Calculated properties

Compound, Space group, System, Functional, Remark, Result
layered hexagonal (held flat) AlN with Ga on 8.33% of the cation sites and Y on 8.33% of the cation sites, -, "stress-free, one quasi-random Al40Ga4Y4N48 cell", r2SCAN+rVV10, -, CN_eff(Al) 4.5; mean bond length around Al 1.953 Å; CN_eff(Ga) 4.7; mean bond length around Ga 2.013 Å; CN_eff(Y) 4.8; mean bond length around Y 2.196 Å
amorphous Si3N4 with 4.3 F and 4.3 NH per nm², -, "etch step (*N)SiF3 + FNO(g) → *N(NO) + SiF4(g) (FNO breaking the last Si-N back bond; once the site has reacted with 2 HF), at the Si that starts bonded to F at 1.57, F at 1.58, F at 1.58 and N at 1.67 Å, whose 1.67 Å bond breaks, 1.16 nm² cell", HSE06-D3(BJ)//r2SCAN+rVV10, "r2SCAN+rVV10 missed its lab check on barriers; a lower path may exist; its edge-sharing tetrahedra may be unusually reactive; one patch of a glass that a learned potential made; one site of one small amorphous model; the surface is metastable, as it has a lower form", relative TS energy (separated reactants = 0) 0.29 eV
bare rutile SnO2(110) after adsorption of 14.0 H per nm², -, surface unit cell of 1.29 nm², r2SCAN+rVV10, "a rebuilt layer, which a real surface needn't reach; electrons probably enter the slab's conduction band, so it's sensitive to the cell and method; sensitive to the slab's thickness", number of back bonds broken in the simulation cell 23
"*HCOOH → *COOH + *H on (CH3)3CN*-precovered Mo(321), 3.0 (CH3)3CN* nm⁻²", -, 1.67 nm² surface supercell, rev-vdW-DF2, this method missed its lab check on clean surfaces' barriers; the layer has a lower arrangement that the search missed; counts from the reactant's rearranged layer; the search may have missed a lower arrangement of the layer; the clean surface's cell may differ in width, "TS energy shift, covered minus clean surface, gas-referenced 0.20 eV"
CuAl2, #140, "v_Cu-F_i, in a hole beside the vacant site", RPBE, not checked against measurements, "formation energy relative to that of another arrangement of the same pair -0.10 eV; defect formation energy relative to the lowest-energy F site at the Cu-rich limit where a native defect becomes spontaneous 1.28 eV; defect formation energy relative to the lowest-energy F site at the Al-rich limit where a native defect becomes spontaneous 0.52 eV; defect formation energy relative to the lowest-energy F site, with chemical potentials halfway between their extremes 0.90 eV"
structurally amorphous Ni60Al15N25, -, "melt-quenched, ferromagnetic initial moments", r2SCAN on PBEsol geometries, some light atoms bonded to each other; this functional tends to overestimate metals' moments; a learned potential made the glass, D(EF) 0.52 states/(eV atom)
a-In–Ga–Zn–O with cation ratio In:Ga:Zn = 5:1:6, -, "O atom (bonded to 2 In and 1 Ga; 3.83 Å from the defect) at an O vacancy holding one H (charge -1; as H on metal; the missing O was bonded to 2 In and 2 Zn; nearest metals Zn at 2.0 Å, In at 2.0 Å, Zn at 2.2 Å, In at 2.4 Å and Zn at 3.1 Å)", HSE06 on r2SCAN geometries, "such values missed their lab check; a learned potential made the glass; it may ionize in a larger cell; metals trap two of the electrons, and in HSE06 such forms are almost never as stable as charge +1", ¹⁷O quadrupole coupling constant (C_Q) 4.85 MHz
amorphous In-Ga-Zn oxide (In:Ga:Zn = 1:1:4), -, "Zn atom (bonded to 5 O at 1.90 to 2.43 Å), defect-free, quenched sample 5", HSE06 on r2SCAN geometries, such values missed their lab check; a learned potential made the glass, ⁶⁷Zn quadrupolar coupling constant C_Q 28.9 MHz
Si–O bond-breaking reaction of H3PO4 with the gallium silicate cluster SiF3-OGa(OH)2(H2O) in water, -, "extra explicit waters: 3, etchant: 1 M, mechanism: associative", ωB97M-V/SMD//B3LYP-D4, "this method missed its lab check; includes the metal's uptake of water; the metal may hold too few waters; forms with a further bridge, which can be much lower, were left out", "Gibbs free energy of the third intermediate (adduct) relative to the separated reactants at 25 °C -21.3 kJ/mol; free energy of the adduct INT4 relative to the isolated reactants at 25 °C -18.0 kJ/mol; G(TS5, Si–O cleavage) − G(separated reactants) at 25 °C 15.3 kJ/mol; free energy of the product complex with respect to the isolated reactants at 25 °C -13.0 kJ/mol"
wurtzite GaN, P63mc, "Sc on Ga's site next to a vacancy of Ga, charge -2, spin 1/2, about C1 symmetry, nucleus: Ga with 4 N at 1.92 to 1.96 Å, 1.92 Å from the atom with the most spin, the higher in isotropic coupling's size of 2 such", PBEsol on HSE06 geometries, the isotropic part lacks core polarization, "Fermi contact term for ⁶⁹Ga -79.4 MHz; b(⁶⁹Ga) (axial hf term, A∥ = a + 2b) 1.11 MHz"
zinc-blende GaAs, -, "Te_As-As_Ga, charge 0, spin 1/2, about C3v symmetry, nucleus: As with 3 As at 2.51 Å, part of the defect and with the most spin", PBEsol on HSE06 geometries, the isotropic part lacks core polarization; in a test radical the isotropic part was over 25% off the all-electron value, Fermi contact hyperfine constant of ⁷⁵As 702 MHz; ⁷⁵As anisotropic hyperfine constant b (A∥ = a + 2b) 99.3 MHz
pristine (101) facet of anatase TiO2, -, "intact adsorbed MoF6, adsorbate coverage of 0.86 per nm²", r2SCAN on r2SCAN+rVV10 geometries, "at best metastable, as a reacted form is lower", vacuum level with the adsorbate relative to that of the adsorbate-free surface 0.70 eV
β-Ga2O3, C2/m, "Si on Ga's site next to interstitial O, charge -1, at a 4-fold site of Ga, C1 symmetry, local vibrational mode: the 3rd highest of 3", r2SCAN meta-GGA, the structure may be metastable in r2SCAN; may lie within the host's longitudinal optical band, normalized kinetic energy distribution (KED) weight in the mode for a neighboring O atom 1.71 Å away from the defect's Si 0.61; fraction of the mode's kinetic energy on one O atom 2.34 Å from the defect O atom 0.10; proportion of the vibrational mode's kinetic energy localised on the oxygen of the defect 0.09; proportion of the vibrational mode's kinetic energy localised on the silicon of the defect 0.09
amorphous In-Ga-Zn oxide (In:Ga:Zn = 1:3:2), -, "O atom (bonded to 1 Ga and 3 Zn; 3.06 Å from the defect) at an O vacancy holding one H (charge -1; as H on metal; the missing O was bonded to 2 Ga and 1 Zn; nearest metals Ga at 1.5 Å, Ga at 1.6 Å, Zn at 2.0 Å, Ga at 3.5 Å and Zn at 3.5 Å)", r2SCAN meta-GGA, "not checked against measurements; a learned potential made the glass; metals trap two of the electrons, and in HSE06 such forms are almost never as stable as charge +1; without the cell's charged background, about 0.2 eV higher per unit of positive charge; with the core hole its sign may differ", "initial-state contribution to the O 1s binding energy shift from the average over O atoms in the defect-free film -0.06 eV; O 1s binding energy shift without final-state effects, relative to the same atom in the absence of the defect -0.07 eV"
"silicon nitride wet-etch step in which water, aided by HF, cleaves the Si-N bond of the model cluster Si(NH2)3-NH2 in aqueous solution", -, "extra explicit waters: 3, etchant: 1 M, mechanism: associative", ωB97M-V/SMD//B3LYP-D4, this method missed its lab check; another of the molecules may react from a side branch more easily; ωB97M-V's Si-N barriers are far below those from measured etch rates, gas-phase electronic contribution to the activation free energy at 25 °C -60.8 kJ/mol; continuum solvation component of the Gibbs free energy barrier at 25 °C 103.3 kJ/mol; thermal enthalpy component of the free energy barrier at 25 °C -1.1 kJ/mol; contribution of the entropy of activation to ΔG‡ at 25 °C (−TΔS‡) 5.3 kJ/mol
Si-I, -, "Sb_Si-Au_Si, q = +1, S = 1/2, approximate Cs symmetry", DD-PBE0 on HSE06 geometries, the ground state is unsure, total spin-up minus spin-down population of the Au atoms 0.16 electrons; total spin-up minus spin-down population of the Sb atoms 0.01 electrons; total spin-up minus spin-down population of the Si atoms 0.83 electrons
gas-phase dissociative electron attachment e⁻ + MnCp(CO)(N2) → Mn(CO)(N2)⁻ + Cp, -, -, B2GP-PLYP-D3(BJ)//ωB97X-D3(BJ), not checked against measurements; a ground state's spin is unsure; spin-contaminated, thermodynamic threshold (T = 0 K) 3.36 eV
amorphous Ga-Zn-O with Ga:Zn = 1:1, -, "Zn atom (bonded to 4 O at 1.90 to 2.09 Å), defect-free quenched configuration #6", r2SCAN meta-GGA, such values missed their lab check; a learned potential made the glass, ⁶⁷Zn quadrupolar coupling constant C_Q 19.2 MHz; EFG tensor asymmetry 0.73
intermediate of the gas-phase ligand exchange Ta((CH3)3CN)(N(CH3)2)3 + SiH2Cl2 → TaH((CH3)3CN)(N(CH3)2)2 + SiHCl2N(CH3)2, -, "off-pathway species, S = 0, with both reactant-side and product-side bonds", ωB97X-D3(BJ), -, r(Ta–N) of the scissile bond 2.36 Å; Mayer bond order of the Ta–N bond broken in the reaction 0.31; r(Si–H) of the scissile bond 1.68 Å; Mayer bond order of the Si–H bond broken in the reaction 0.53; Ta–H separation for the bond created by the reaction 1.94 Å; Mayer bond index of the Ta-H bond that the reaction creates 0.42
zircon-type HfSiO4, -, "v_O-F_O, charge -1, atom: F with 2 Hf at 2.06 to 2.21 Å, 1 O at 2.38 Å and 1 Si at 2.59 Å, part of the defect", r2SCAN ΔSCF, "such values missed their lab check, which had only other elements", F 1s BE shift referenced to the fluorine-on-oxygen defect with charge +1 -3.60 eV; initial-state contribution to the F 1s core-level shift relative to substitutional F on the O site in charge state +1 -3.02 eV; final-state relaxation contribution to the F 1s BE shift (reference: F on the O sublattice at charge +1) -0.58 eV
monoclinic P21/c HfO2 co-doped with Sr (6.25%) and Nb (12.5%) on the cation sublattice, -, "0 GPa, Hf26Nb4Sr2O64 quasirandom supercell, single configuration", r2SCAN meta-GGA, not checked against measurements, "pseudocubic lattice parameter, shortest axis 5.137 Å; median of the three pseudocubic lattice parameters 5.202 Å; longest pseudocubic lattice parameter 5.299 Å"
NbAs, #109, "unsupported 2.95-nm-thick nanosheet with (001) faces, made, ordered adsorption of 8.3 H atoms per nm² on the top Nb face of an asymmetrically terminated film 20 atomic layers thick, current flow at 300 K along the in-plane <100> direction that conducts less, from projections on atom-centered spheres", r2SCAN meta-GGA, "magnetic here, unlike the bulk, perhaps spuriously; its moments are unsure; functionals differ widely on its moments; not relaxed again in its lowest spin state; another spin state competes", "G_layer/G_total (ballistic, layer 12 from the top, As) 0.8 %; G_layer/G_total (ballistic, layer 13 from the top, Nb) 5.3 %; G_layer/G_total (ballistic, layer 14 from the top, As) 1.4 %; G_layer/G_total (ballistic, layer 15 from the top, Nb) 9.4 %; G_layer/G_total (ballistic, layer 16 from the top, As) 1.2 %; G_layer/G_total (ballistic, layer 17 from the top, Nb) 8.1 %"
BiSbTe3, P2/m, "Ti on Bi's site, an ordered alloy", DD-RSH-CAM, a charge may not be stable; this method missed its lab check, highest stable charge q 0.00 e; q_min (lowest stable charge state) -1 e
exit-channel complex of the protolysis Ni(CH2CHCH2)2(g) + CH3CH2OH(g) → Ni(CH2CHCH2)(CH3CH2O)(g) + CH3CHCH2(g), -, in the singlet electronic state, ωB97X-D3(BJ), -, r(Ni–C) of the scissile bond 2.12 Å; Mayer bond order of the Ni–C bond broken in the reaction 0.92; r(H–O) of the scissile bond 2.52 Å; Mayer bond order of the H–O bond broken in the reaction 0.00; Ni–O separation for the bond created by the reaction 1.82 Å; Mayer bond index of the Ni-O bond that the reaction creates 0.72
hexagonal La2O3, -, "H_i-Sr_La, charge 0, atom: O with 1 H at 0.98 Å, 5 La at 2.72 to 2.95 Å and 1 Sr at 2.97 Å, 1.0 Å from the defect", PBEsol ΔSCF on r2SCAN geometries, such values missed their lab check, O 1s core-level shift relative to the same site in the perfect crystal 2.55 eV; O 1s XPS chemical shift vs. the mean of all oxygen sites in the defect-free crystal 2.29 eV
OsAl, #221, "unsupported 1.95-nm-thick nanosheet with (100) faces, made, 13 atomic layers, Al-terminated on both sides, T = 300 K, transport along [010], projected onto atomic spheres", r2SCAN meta-GGA, -, "G_layer/G_total (ballistic, layer 1 from the top, Al) 0.6 %; G_layer/G_total (ballistic, layer 2 from the top, Os) 11.5 %; G_layer/G_total (ballistic, layer 3 from the top, Al) 0.4 %; G_layer/G_total (ballistic, layer 4 from the top, Os) 17.9 %; G_layer/G_total (ballistic, layer 5 from the top, Al) 0.5 %; G_layer/G_total (ballistic, layer 6 from the top, Os) 18.9 %"
HfZrO4, Pc, "Ta on Hf's site next to interstitial O, polar orthorhombic phase, Hf and Zr in alternate (001) planes, charge -2, spin 1/2, about C1 symmetry, nucleus: O with 1 Ta at 2.03 Å, 1 Hf at 2.12 Å and 1 Zr at 2.18 Å, 2.03 Å from the atom with the most spin", HSE06 hybrid DFT, -, principal component of A(¹⁷O) with the smallest absolute value 5.18 MHz; oxygen-17 hyperfine interaction tensor eigenvalue with the middle absolute value 5.46 MHz; largest-magnitude principal value of the ¹⁷O hyperfine tensor -9.38 MHz; core spin-polarisation contribution to A_iso(¹⁷O) 2.76 MHz
gaseous Cu(dmae)2, -, name: bis(2-dimethylaminoethoxo)copper, binary-encounter-Bethe (BEB) theory on G0W0 levels//ωB97X-D3(BJ), not checked against measurements, 50 eV total electron ionisation (EI) cross-section 32.2 Å²; 70 eV total electron ionisation (EI) cross-section 34.9 Å²; 100 eV total electron ionisation (EI) cross-section 34.9 Å²; 200 eV total electron ionisation (EI) cross-section 29.1 Å²; 500 eV total electron ionisation (EI) cross-section 18.0 Å²; 1000 eV total electron ionisation (EI) cross-section 11.2 Å²
As2Se3 in non-crystalline form, -, "one CO molecule, bottleneck of one cell, d(center–nearest atom) = 2.27 Å in the unperturbed host, guest–host d_min = 2.84 Å for C···As", r2SCAN on r2SCAN+rVV10 geometries, "not checked against measurements; a learned potential made the glass; one of the path's saddles is unconfirmed, so the barrier may be too low; a lower path may be missing", "permeation activation energy EP (maximum along the most favorable pathway through the glass, measured from the free gas) 0.94 eV; diffusion barrier (highest point on the lowest-barrier path through the glass, relative to the lowest-energy site) 0.95 eV"
a single Pd adatom on Zn(0001), -, -, r2SCAN+rVV10, -, "distance to the closest Zn atom at the energetically most favorable site 2.39 Å; height h at the preferred adsorption site, above the top atom of the clean surface 1.63 Å; Bader charge in the most favourable adsorption site -0.39 e; Hirshfeld spin moment (absolute value) of the adsorbed atom at its global-minimum adsorption site 0.00 μB"
aqueous-phase reaction of HF2⁻ with SiH2(SiH3)-SiH3 (Si cluster model) that breaks the Si-Si bond, -, "extra explicit waters: 2, etchant: 1 M, mechanism: associative", LC-ωPBE-D3(BJ)/SMD//B3LYP-D4, this method missed its lab check, "ΔG of the reactant complex vs. separated reactants (25 °C) 29.8 kJ/mol; free energy of the Si–F bond-forming transition state TS1 relative to the isolated reactants at 25 °C 72.6 kJ/mol; relative free energy ΔG of the adduct IM1 at 25 °C (separated reactants taken as zero) 68.0 kJ/mol; ΔG(separated reactants → Int2) at 25 °C, with the bond cleaved and a new substituent on the central atom 111.6 kJ/mol; ΔG of TS3 vs. separated reactants (Si-O bond forming, 2 H transfers, 25 °C) 115.4 kJ/mol; free energy of the product complex with respect to the isolated reactants at 25 °C -55.3 kJ/mol"
the aqueous cleavage of the Si-As bond of SiH2(OH)-AsH2 (a cluster model of arsenic-doped silicon) by HF2⁻ with NH4⁺, -, "3 further explicit waters, etchant at 1 mol/L, its parts already together, associative path", ωB97M-V/SMD//B3LYP-D4, this method missed its lab check, gas-phase electronic contribution to the activation free energy at 25 °C -9.6 kJ/mol; continuum solvation component of the Gibbs free energy barrier at 25 °C 6.4 kJ/mol; contribution of the zero-point energy change to the free energy of activation at 25 °C 5.7 kJ/mol; thermal enthalpy component of the free energy barrier at 25 °C -0.8 kJ/mol; contribution of the entropy of activation to ΔG‡ at 25 °C (−TΔS‡) 49.9 kJ/mol